Calculations on TaAsO$_4$ in C2/m with r²SCAN+rVV10 yield an atomic volume of 13.9 Å³/atom. With r²SCAN+rVV10, we obtain for Ga$_2$GeSe$_6$ in C2/c an atomic volume of 28.2 Å³/atom. With r²SCAN, we obtain for V$_3$Rh$_4$Pt in Pmma an atomic volume of 13.7 Å³/atom. With r²SCAN+U+rVV10, we obtain for Tl2MoI2Cl4 in C2/m an atomic volume of 30.4 Å³/atom.